Simulation summary

C₁₄H₁₈Cu₂N₂O₁₄ (No. 2) was studied in r2SCAN+rVV10, where its Nv at 300 K equals 1.6e+21 cm⁻³ and its VB1–VB2 splitting in the spin channel of the VBM equals 0.43 eV. Within r2SCAN+U, V₂MgO₂F₆ (No. 5) is found to have a Nv at 300 K of 7.7e+20 cm⁻³, a VB1–VB2 splitting in the spin channel of the VBM of 0.08 eV and a magnitude of the VBM offset between spin channels of 1.94 eV. Within r2SCAN+U+rVV10, manganese neptunium chloride (MnNpCl₅) (No. 15) is found to have a Nv at 300 K of 4.2e+20 cm⁻³, a VB1–VB2 splitting in the spin channel of the VBM of 0.05 eV and a magnitude of the VBM offset between spin channels of 2.19 eV. RbAgScCl6 (C2) was studied in r2SCAN+rVV10, where its Nv at 300 K equals 2.9e+20 cm⁻³, its VB1–VB2 splitting in the spin channel of the VBM equals 0.37 eV and its magnitude of the VBM offset between spin channels equals 0.28 eV. Na2Ce2NpS6 (C2/m) was studied in r2SCAN+rVV10, where its Nv at 300 K equals 8.8e+20 cm⁻³, its VB1–VB2 splitting in the spin channel of the VBM equals 0.00 eV and its magnitude of the VBM offset between spin channels equals 1.94 eV. Within DFT (r2SCAN), rubidium americium oxide (Rb₆AmO₆) (No. 148) is found to have a Nv at 300 K of 6.4e+20 cm⁻³, a VB1–VB2 splitting in the spin channel of the VBM of 0.00 eV and a magnitude of the VBM offset between spin channels of 0.95 eV. Within r2SCAN+U, CoSiB₂O₆ (No. 148) is found to have a Nv at 300 K of 1.1e+21 cm⁻³, a VB1–VB2 splitting in the spin channel of the VBM of 0.00 eV and a magnitude of the VBM offset between spin channels of 0.18 eV. Within r2SCAN+rVV10, thallium yttrium neptunium chloride (Tl₂YNpCl₈) (No. 10) is found to have a Nv at 300 K of 8.2e+20 cm⁻³, a VB1–VB2 splitting in the spin channel of the VBM of 0.15 eV and a magnitude of the VBM offset between spin channels of 1.73 eV. C₇H₇Cl₂CuN₇ (No. 2) was studied in r2SCAN+rVV10, where its Nv at 300 K equals 2.7e+20 cm⁻³, its VB1–VB2 splitting in the spin channel of the VBM equals 0.03 eV and its magnitude of the VBM offset between spin channels equals 0.31 eV. Mn3Cr3Ti2O16 (P1) was studied in r2SCAN+U, where its Nv at 300 K equals 4.1e+20 cm⁻³, its VB1–VB2 splitting in the spin channel of the VBM equals 0.05 eV and its magnitude of the VBM offset between spin channels equals 0.88 eV. Within r2SCAN+U+rVV10, Fr2MoCl6 (Fm-3m) is found to have a Nv at 300 K of 3.1e+20 cm⁻³, a VB1–VB2 splitting in the spin channel of the VBM of 0.03 eV and a magnitude of the VBM offset between spin channels of 0.67 eV. NpNF (No. 59) was studied in DFT (r2SCAN), where its Nv at 300 K equals 4.8e+19 cm⁻³, its VB1–VB2 splitting in the spin channel of the VBM equals 0.04 eV and its magnitude of the VBM offset between spin channels equals 1.67 eV. Within r2SCAN+rVV10, rubidium bismuth neptunium telluride (Rb₄BiNp₃Te₈) (No. 166) is found to have a Nv at 300 K of 2.7e+19 cm⁻³, a VB1–VB2 splitting in the spin channel of the VBM of 0.20 eV and a magnitude of the VBM offset between spin channels of 0.26 eV. Within DFT (r2SCAN), Rb2RhNp3O12 (P-1) is found to have a Nv at 300 K of 1.4e+20 cm⁻³, a VB1–VB2 splitting in the spin channel of the VBM of 0.03 eV and a magnitude of the VBM offset between spin channels of 0.10 eV. cesium gallium neptunium bromide (CsGaNpBr₆) (No. 149) was studied in r2SCAN+rVV10, where its Nv at 300 K equals 1.6e+20 cm⁻³, its VB1–VB2 splitting in the spin channel of the VBM equals 0.58 eV and its magnitude of the VBM offset between spin channels equals 0.13 eV. Ga2CrVO6 (R3) was studied in r2SCAN+U, where its Nv at 300 K equals 9.9e+20 cm⁻³, its VB1–VB2 splitting in the spin channel of the VBM equals 0.00 eV and its magnitude of the VBM offset between spin channels equals 2.15 eV.